Simulation summary

r2SCAN+rVV10 run on NbAg2RbCl8 [P-1, no. 2] finished: Vzz at the Nb nucleus = 3.20 ×10²¹ V/m², quadrupole asymmetry parameter for niobium = 0.79, modulus of the niobium nuclear quadrupole coupling e²Qq/h = 24.7 MHz, highest pure quadrupole resonance frequency of niobium = 3.91 MHz
r2SCAN run on GaNi12Sb3 [P4/mmm, no. 123] finished: Vzz at the Ga nucleus = -0.06 ×10²¹ V/m², quadrupole asymmetry parameter for gallium = 0.00, modulus of the gallium nuclear quadrupole coupling e²Qq/h = 0.232 MHz, highest pure quadrupole resonance frequency of gallium = 0.116 MHz
r2SCAN run on BiPd4As [P2_1/m, no. 11] finished: Vzz at the Bi nucleus = -15.2 ×10²¹ V/m², quadrupole asymmetry parameter for bismuth = 0.42, modulus of the bismuth nuclear quadrupole coupling e²Qq/h = 155 MHz, highest pure quadrupole resonance frequency of bismuth = 25.4 MHz, Vzz at the As nucleus = 9.12 ×10²¹ V/m², quadrupole asymmetry parameter for arsenic = 0.88
r2SCAN+U+rVV10 run on MnNaRbI4 [P2_1/m, no. 11] finished: Vzz at the Rb nucleus = -2.05 ×10²¹ V/m², quadrupole asymmetry parameter for rubidium = 0.01, modulus of the rubidium nuclear quadrupole coupling e²Qq/h = 6.62 MHz, highest pure quadrupole resonance frequency of rubidium = 3.31 MHz, Vzz at the Na nucleus = -0.55 ×10²¹ V/m², quadrupole asymmetry parameter for sodium = 0.14
r2SCAN+U run on RbFeAs2O7 [P-1] finished: Vzz at the Fe nucleus = 1.94 ×10²¹ V/m², quadrupole asymmetry parameter for iron = 0.30
r2SCAN run on GaNi4Mn [C2/m, no. 12] finished: Vzz at the Mn nucleus = 0.96 ×10²¹ V/m², quadrupole asymmetry parameter for manganese = 0.61, modulus of the manganese nuclear quadrupole coupling e²Qq/h = 7.69 MHz, highest pure quadrupole resonance frequency of manganese = 2.17 MHz, Vzz at the Ga nucleus = 0.27 ×10²¹ V/m², quadrupole asymmetry parameter for gallium = 0.16
r2SCAN run on Ag4SrP2 [R-3m, no. 166] finished: Vzz at the Sr nucleus = -0.89 ×10²¹ V/m², quadrupole asymmetry parameter for strontium = 0.00, modulus of the strontium nuclear quadrupole coupling e²Qq/h = 6.58 MHz, highest pure quadrupole resonance frequency of strontium = 1.10 MHz, Vzz at the P nucleus = 0.53 ×10²¹ V/m², quadrupole asymmetry parameter for phosphorus = 0.00
r2SCAN+rVV10 run on Bi2TlCl7 [P-1, no. 2] finished: Vzz at the Tl nucleus = 3.29 ×10²¹ V/m², quadrupole asymmetry parameter for thallium = 0.95
r2SCAN+rVV10 run on ordered Sr0.5Ca0.5SnS2 [P2/m, no. 10] finished: Vzz at the Sr nucleus = -0.72 ×10²¹ V/m², quadrupole asymmetry parameter for strontium = 0.32, modulus of the strontium nuclear quadrupole coupling e²Qq/h = 5.29 MHz, highest pure quadrupole resonance frequency of strontium = 0.875 MHz, Vzz at the Ca nucleus = 0.25 ×10²¹ V/m², quadrupole asymmetry parameter for calcium = 0.57
r2SCAN+rVV10 run on C16H30NiO6 [P-1, no. 2] finished: Vzz at the Ni nucleus = 6.16 ×10²¹ V/m², quadrupole asymmetry parameter for nickel = 0.25, modulus of the nickel nuclear quadrupole coupling e²Qq/h = 24.1 MHz, highest pure quadrupole resonance frequency of nickel = 12.2 MHz
r2SCAN run on InLa2Si2 [Pbam, no. 55] finished: Vzz at the In nucleus = -9.69 ×10²¹ V/m², quadrupole asymmetry parameter for indium = 0.65, modulus of the indium nuclear quadrupole coupling e²Qq/h = 181 MHz, highest pure quadrupole resonance frequency of indium = 29.1 MHz
r2SCAN run on MgP8N14 [Cmcm, no. 63] finished: Vzz at the Mg nucleus = 2.07 ×10²¹ V/m², quadrupole asymmetry parameter for magnesium = 0.07, modulus of the magnesium nuclear quadrupole coupling e²Qq/h = 9.97 MHz, highest pure quadrupole resonance frequency of magnesium = 2.99 MHz
r2SCAN run on BiTi6Sb [Amm2, no. 38] finished: Vzz at the Bi nucleus = 7.31 ×10²¹ V/m², quadrupole asymmetry parameter for bismuth = 0.24, modulus of the bismuth nuclear quadrupole coupling e²Qq/h = 74.5 MHz, highest pure quadrupole resonance frequency of bismuth = 12.4 MHz, Vzz at the Sb nucleus = 3.70 ×10²¹ V/m², quadrupole asymmetry parameter for antimony = 0.27
r2SCAN run on Pt6Ni2W [C2/m, no. 12] finished: Vzz at the W nucleus = -5.23 ×10²¹ V/m², quadrupole asymmetry parameter for tungsten = 0.88, Vzz at the Ni nucleus = -2.84 ×10²¹ V/m², quadrupole asymmetry parameter for nickel = 0.03, modulus of the nickel nuclear quadrupole coupling e²Qq/h = 11.1 MHz, highest pure quadrupole resonance frequency of nickel = 5.57 MHz
r2SCAN run on Al7Mg12Ba2 [P-3, no. 147] finished: Vzz at the Ba nucleus = -3.68 ×10²¹ V/m², quadrupole asymmetry parameter for barium = 0.00, modulus of the barium nuclear quadrupole coupling e²Qq/h = 21.0 MHz, highest pure quadrupole resonance frequency of barium = 10.5 MHz
r2SCAN run on AlPd14Mg [P4/mmm, no. 123] finished: Vzz at the Mg nucleus = -0.13 ×10²¹ V/m², quadrupole asymmetry parameter for magnesium = 0.00, modulus of the magnesium nuclear quadrupole coupling e²Qq/h = 0.604 MHz, highest pure quadrupole resonance frequency of magnesium = 0.181 MHz, Vzz at the Al nucleus = -0.37 ×10²¹ V/m², quadrupole asymmetry parameter for aluminum = 0.00
r2SCAN run on Al11Y [I4_1/amd, no. 141] finished: Vzz at the Y nucleus = 0.93 ×10²¹ V/m², quadrupole asymmetry parameter for yttrium = 0.00
r2SCAN run on AlPtTi [P6_3/mmc, no. 194] finished: Vzz at the Ti nucleus = -4.04 ×10²¹ V/m², quadrupole asymmetry parameter for titanium = 0.00, modulus of the titanium nuclear quadrupole coupling e²Qq/h = 24.1 MHz, highest pure quadrupole resonance frequency of titanium = 5.17 MHz, Vzz at the Al nucleus = 3.06 ×10²¹ V/m², quadrupole asymmetry parameter for aluminum = 0.00
r2SCAN+rVV10 run on GaSeCl [Pmn2_1, no. 31] finished: Vzz at the Ga nucleus = -3.11 ×10²¹ V/m², quadrupole asymmetry parameter for gallium = 0.57, modulus of the gallium nuclear quadrupole coupling e²Qq/h = 12.9 MHz, highest pure quadrupole resonance frequency of gallium = 6.77 MHz, Vzz at the Se nucleus = -15.3 ×10²¹ V/m², quadrupole asymmetry parameter for selenium = 0.10
r2SCAN run on CuRuYGe2 [I-4m2, no. 119] finished: Vzz at the Cu nucleus = 1.94 ×10²¹ V/m², quadrupole asymmetry parameter for copper = 0.02, modulus of the copper nuclear quadrupole coupling e²Qq/h = 10.3 MHz, highest pure quadrupole resonance frequency of copper = 5.17 MHz, Vzz at the Ge nucleus = -6.84 ×10²¹ V/m², quadrupole asymmetry parameter for germanium = 0.52
r2SCAN run on ordered ZrPd2Ga0.5Al0.5 [P-3m1, no. 164] finished: Vzz at the Zr nucleus = -6.92 ×10²¹ V/m², quadrupole asymmetry parameter for zirconium = 0.00, modulus of the zirconium nuclear quadrupole coupling e²Qq/h = 29.4 MHz, highest pure quadrupole resonance frequency of zirconium = 8.83 MHz, Vzz at the Ga nucleus = 11.0 ×10²¹ V/m², quadrupole asymmetry parameter for gallium = 0.00
r2SCAN run on BiAu14Ca3 [P3m1, no. 156] finished: Vzz at the Bi nucleus = -7.25 ×10²¹ V/m², quadrupole asymmetry parameter for bismuth = 0.00, modulus of the bismuth nuclear quadrupole coupling e²Qq/h = 74.0 MHz, highest pure quadrupole resonance frequency of bismuth = 12.3 MHz
r2SCAN run on AlCoCrB2 [Amm2, no. 38] finished: Vzz at the Cr nucleus = -2.35 ×10²¹ V/m², quadrupole asymmetry parameter for chromium = 0.51, modulus of the chromium nuclear quadrupole coupling e²Qq/h = 8.52 MHz, highest pure quadrupole resonance frequency of chromium = 4.44 MHz, Vzz at the Co nucleus = -1.87 ×10²¹ V/m², quadrupole asymmetry parameter for cobalt = 0.04
r2SCAN run on TiAs2 [Pnma, no. 62] finished: Vzz at the Ti nucleus = -1.85 ×10²¹ V/m², quadrupole asymmetry parameter for titanium = 0.29, modulus of the titanium nuclear quadrupole coupling e²Qq/h = 11.0 MHz, highest pure quadrupole resonance frequency of titanium = 2.34 MHz
r2SCAN+rVV10 run on Be2AgCsCl6 [C2/c, no. 15] finished: Vzz at the Cs nucleus = 4.77 ×10²¹ V/m², quadrupole asymmetry parameter for cesium = 0.23, modulus of the cesium nuclear quadrupole coupling e²Qq/h = 0.396 MHz, highest pure quadrupole resonance frequency of cesium = 0.084 MHz, Vzz at the Ag nucleus = -3.56 ×10²¹ V/m², quadrupole asymmetry parameter for silver = 0.54
r2SCAN+rVV10 run on CdCs2GeCl6 [Fm-3m, no. 225] finished: Vzz at the Cs nucleus = 0.00 ×10²¹ V/m², Vzz at the Cd nucleus = 0.00 ×10²¹ V/m², Vzz at the Ge nucleus = 0.00 ×10²¹ V/m², Vzz at the Cl nucleus = 12.7 ×10²¹ V/m², quadrupole asymmetry parameter for chlorine = 0.00, modulus of the chlorine nuclear quadrupole coupling e²Qq/h = 25.0 MHz
r2SCAN run on Na3MnAs2 [Ibam] finished: Vzz at the Mn nucleus = -1.41 ×10²¹ V/m², quadrupole asymmetry parameter for manganese = 0.46, modulus of the manganese nuclear quadrupole coupling e²Qq/h = 11.2 MHz, highest pure quadrupole resonance frequency of manganese = 3.24 MHz, Vzz at the As nucleus = -5.15 ×10²¹ V/m², quadrupole asymmetry parameter for arsenic = 0.43
r2SCAN run on PtBa4As [I4/mcm, no. 140] finished: Vzz at the Ba nucleus = 4.23 ×10²¹ V/m², quadrupole asymmetry parameter for barium = 0.55, modulus of the barium nuclear quadrupole coupling e²Qq/h = 24.1 MHz, highest pure quadrupole resonance frequency of barium = 12.7 MHz, Vzz at the As nucleus = -0.52 ×10²¹ V/m², quadrupole asymmetry parameter for arsenic = 0.00
r2SCAN+rVV10 run on AgSbTe [C2/m] finished: Vzz at the Te nucleus = -25.2 ×10²¹ V/m², quadrupole asymmetry parameter for tellurium = 0.33
r2SCAN run on Rh2Se3O9 [P6_3/m, no. 176] finished: Vzz at the Rh nucleus = 0.71 ×10²¹ V/m², quadrupole asymmetry parameter for rhodium = 0.00, Vzz at the Se nucleus = -35.8 ×10²¹ V/m², quadrupole asymmetry parameter for selenium = 0.07
r2SCAN run on Al3Rh2La [Cmcm, no. 63] finished: Vzz at the La nucleus = -13.3 ×10²¹ V/m², quadrupole asymmetry parameter for lanthanum = 0.64, modulus of the lanthanum nuclear quadrupole coupling e²Qq/h = 66.0 MHz, highest pure quadrupole resonance frequency of lanthanum = 13.5 MHz, Vzz at the Rh nucleus = -9.79 ×10²¹ V/m², quadrupole asymmetry parameter for rhodium = 0.31
r2SCAN run on TcBaH9 [P6_3/mmc, no. 194] finished: Vzz at the Ba nucleus = -2.97 ×10²¹ V/m², quadrupole asymmetry parameter for barium = 0.00, modulus of the barium nuclear quadrupole coupling e²Qq/h = 16.9 MHz, highest pure quadrupole resonance frequency of barium = 8.47 MHz, Vzz at the Tc nucleus = 1.59 ×10²¹ V/m², quadrupole asymmetry parameter for technetium = 0.00